Within PET-OMAD-S (machine-learned potential), Ga₄Al₄As₇Sb (Pm) (under uniaxial strain of -2% in the [001] direction) is found to have a strain energy per atom of 3.247 meV per atom and an axial stress under uniaxial loading (tensile positive) of -2.208 GPa. HgZn₃S₄ (P4̄m2) (ε_biax = +2.4% in the (001) plane, all other strains zero) was studied in r2SCAN meta-GGA, where its strain energy per atom equals 11.17 meV per atom and its mean biaxial stress (tension positive) equals 3.365 GPa. LaAgZnAs₂ (P3m1) (shear strain of +5.4% between the [11̄00] and [0001] directions) was studied in DFT (PBE), where its strain energy per atom equals 1.641 meV per atom and its stress in shear equals 0.649 GPa. Within PET-MAD-S 1.6 (machine-learned potential), HfMgZn₄ (Pmma) (biaxially strained by -0.75% in the (001) plane) is found to have a strain energy per atom of 0.834 meV per atom and a mean biaxial stress (tension positive) of -1.137 GPa.